Cu2AgAu in Pmmm / GGA-PBEsol / lowest optical-branch frequency at the BZ center (negative for an imaginary mode): 77.06 1/cm
AuPdZr4 in P4/mmm / PET-MAD-S 1.6 (machine-learned potential) / lowest optical-branch frequency at the BZ center (negative for an imaginary mode): 56.74 1/cm
La6PtZn5 in Cmmm / SevenNet-0 (machine-learned potential) / lowest optical-branch frequency at the BZ center (negative for an imaginary mode): 21.68 1/cm
AgCo4Se8 in F-43m / GGA-PBEsol / lowest optical-branch frequency at the BZ center (negative for an imaginary mode): 81.31 1/cm